Calculated properties

## cubic PdAsSe [P2<sub>1</sub>3, #198]
r2SCAN meta-GGA results
enthalpy of formation: -0.38 eV per atom

## monoclinic Y<sub>2</sub>MoO<sub>6</sub>
r2SCAN meta-GGA results
enthalpy of formation: -3.21 eV per atom

## monoclinic Ta<sub>12</sub>WO<sub>33</sub> [C2, #5]
r²SCAN+rVV10 results
enthalpy of formation: -3.05 eV per atom

## Y3HfN4 [C2/m]
r2SCAN meta-GGA results
enthalpy of formation: -1.98 eV per atom

## ScCrTeO6 [P-31c]
r2SCAN meta-GGA results
enthalpy of formation: -2.27 eV per atom

## orthorhombic Ca<sub>3</sub>Cr<sub>2</sub>O<sub>7</sub> [Cmc2<sub>1</sub>, #36]
r²SCAN+U results
enthalpy of formation: -2.75 eV per atom

## tetragonal CaPdAu<sub>2</sub> [P4/mmm, #123], spin polarization neglected
r2SCAN meta-GGA results
enthalpy of formation: -0.62 eV per atom

## trigonal BiPd<sub>2</sub>Te<sub>3</sub> [P3m1, #156]
r²SCAN+rVV10 results
enthalpy of formation: -0.33 eV per atom